CoAl (R-3m), (10-10) surface, 3.9 Å film / GGA-PBE / average nearest-neighbor distance ⟨dNN⟩: 2.371 Å / vertical distance between the film's topmost and bottommost nuclei: 2.700 Å / separation of the closest pair of atoms: 2.349 Å
InGaN₂(112̄0) (P3m1, No. 156), 8.4 Å thick layer / GGA-PBEsol / average nearest-neighbor distance ⟨dNN⟩: 1.956 Å / vertical distance between the film's topmost and bottommost nuclei: 7.058 Å / separation of the closest pair of atoms: 1.847 Å
HfSSe, sheet / GGA-PBEsol / average nearest-neighbor distance ⟨dNN⟩: 2.569 Å / out-of-plane distance between the outermost atoms: 3.199 Å / length of lattice vector a: 3.659 Å / average distance from Hf to its 6 nearest neighbors: 2.596 Å
InTe(101) (I4/mcm, No. 140), 10.8 Å thick layer / GGA-PBEsol / average nearest-neighbor distance ⟨dNN⟩: 2.884 Å / vertical distance between the film's topmost and bottommost nuclei: 8.999 Å / separation of the closest pair of atoms: 2.675 Å
AuSn₂(111) (Fm3̄m, No. 225), 7.7 Å thick layer / GGA-PBEsol / average nearest-neighbor distance ⟨dNN⟩: 2.846 Å / vertical distance between the film's topmost and bottommost nuclei: 5.731 Å / separation of the closest pair of atoms: 2.796 Å
VSi₂, thin film exposing the (0001) face, ~8 Å thick, outermost V replaced by Nb / GGA-PBE (remark: doubtful) / average nearest-neighbor distance ⟨dNN⟩: 2.517 Å / out-of-plane distance between the outermost atoms: 6.497 Å / nearest-neighbour distance from a substitution site to the rest of the slab: 2.558 Å
Hg₂Zn₃SeTe₄(010) (Imm2, No. 44), 4.3 Å thick layer / LDA / average nearest-neighbor distance ⟨dNN⟩: 2.551 Å / vertical distance between the film's topmost and bottommost nuclei: 3.059 Å / separation of the closest pair of atoms: 2.450 Å
Si2CGe (P-4m2), (100) surface, 8.7 Å film / GGA-PBEsol / average nearest-neighbor distance ⟨dNN⟩: 2.053 Å / vertical distance between the film's topmost and bottommost nuclei: 8.484 Å / separation of the closest pair of atoms: 1.834 Å
Ba₂Si(111) (Fm3̄m, No. 225), 4.6 Å thick layer / r²SCAN / average nearest-neighbor distance ⟨dNN⟩: 3.507 Å / vertical distance between the film's topmost and bottommost nuclei: 2.507 Å / separation of the closest pair of atoms: 3.507 Å
HfGeO₄(100) (Cmmm, No. 65), 13.2 Å thick layer / GGA-PBE / average nearest-neighbor distance ⟨dNN⟩: 1.924 Å / vertical distance between the film's topmost and bottommost nuclei: 12.73 Å / separation of the closest pair of atoms: 1.801 Å
YSc₂In₃N₆(100) (C2/m, No. 12), 14.7 Å thick layer / GGA-PBEsol / average nearest-neighbor distance ⟨dNN⟩: 2.202 Å / vertical distance between the film's topmost and bottommost nuclei: 13.15 Å / separation of the closest pair of atoms: 2.112 Å
SnPbSe2, sheet / GGA-PBEsol / average nearest-neighbor distance ⟨dNN⟩: 2.744 Å / out-of-plane distance between the outermost atoms: 2.818 Å / length of lattice vector a: 6.073 Å / length of lattice vector b: 6.075 Å / average distance from Sn to its 5 nearest neighbors: 2.970 Å / average distance from Pb to its 5 nearest neighbors: 2.990 Å
Ni₂GaBi(100) (Pmn2₁, No. 31), 4.0 Å thick layer / GGA-PBE / average nearest-neighbor distance ⟨dNN⟩: 2.466 Å / vertical distance between the film's topmost and bottommost nuclei: 2.278 Å / separation of the closest pair of atoms: 2.384 Å
epsilon-FeSi (P213), (001) surface, 6.6 Å film / GGA-PBEsol / average nearest-neighbor distance ⟨dNN⟩: 2.290 Å / vertical distance between the film's topmost and bottommost nuclei: 5.146 Å / separation of the closest pair of atoms: 2.264 Å
Be(112̄0) (P6₃/mmc, No. 194), 3.4 Å thick layer / GGA-PBE / average nearest-neighbor distance ⟨dNN⟩: 2.133 Å / vertical distance between the film's topmost and bottommost nuclei: 2.114 Å / separation of the closest pair of atoms: 2.114 Å
CdZnSSe(112̄0) (P3m1, No. 156), 4.1 Å thick layer / GGA-PBE / average nearest-neighbor distance ⟨dNN⟩: 2.363 Å / vertical distance between the film's topmost and bottommost nuclei: 2.812 Å / separation of the closest pair of atoms: 2.273 Å
ZnSiPAs(112̄0) (R3m, No. 160), 5.8 Å thick layer / GGA-PBE / average nearest-neighbor distance ⟨dNN⟩: 2.320 Å / vertical distance between the film's topmost and bottommost nuclei: 4.501 Å / separation of the closest pair of atoms: 2.287 Å
TaVO5 (P21/m), (010) surface, 5.6 Å film / r²SCAN / average nearest-neighbor distance ⟨dNN⟩: 1.772 Å / vertical distance between the film's topmost and bottommost nuclei: 5.529 Å / separation of the closest pair of atoms: 1.585 Å
WGeSi(100) (I4mm, No. 107), 6.6 Å thick layer / GGA-PBE / average nearest-neighbor distance ⟨dNN⟩: 2.593 Å / vertical distance between the film's topmost and bottommost nuclei: 5.217 Å / separation of the closest pair of atoms: 2.539 Å
TiPtSi2 (Pmn21), (100) surface, 4.0 Å film / r²SCAN / average nearest-neighbor distance ⟨dNN⟩: 2.448 Å / vertical distance between the film's topmost and bottommost nuclei: 2.286 Å / separation of the closest pair of atoms: 2.409 Å
β-Ga2O3 (C2/m), (001) surface, 22.6 Å film / r²SCAN / average nearest-neighbor distance ⟨dNN⟩: 1.851 Å / vertical distance between the film's topmost and bottommost nuclei: 21.61 Å / separation of the closest pair of atoms: 1.785 Å
HfTiGe2Si2 (F222), (110) surface, 8.7 Å film / GGA-PBE / average nearest-neighbor distance ⟨dNN⟩: 2.555 Å / vertical distance between the film's topmost and bottommost nuclei: 8.039 Å / separation of the closest pair of atoms: 2.423 Å
Al₂AsP(112̄0) (P3m1, No. 156), 3.9 Å thick layer / LDA / average nearest-neighbor distance ⟨dNN⟩: 2.325 Å / vertical distance between the film's topmost and bottommost nuclei: 2.515 Å / separation of the closest pair of atoms: 2.285 Å
EuGe2 (P6/mmm), (11-20) surface, 8.8 Å film / GGA-PBE / average nearest-neighbor distance ⟨dNN⟩: 2.756 Å / vertical distance between the film's topmost and bottommost nuclei: 6.639 Å / separation of the closest pair of atoms: 2.519 Å